Calculated properties

Task: estimate the LDA result for Te substituting for I in Cu3AgI4 (P-43m) (6.25% Te).
Answer: calculated largest spacing between adjacent energy levels near the Fermi level 0.818 eV and calculated HOMO-LUMO energy gap ΔE_HL 0.000 eV

Q: What does PBEsol give for ordered Zr0.5Ti0.5Si (Pmn2_1)?
A: The E_form is -0.92 eV/atom.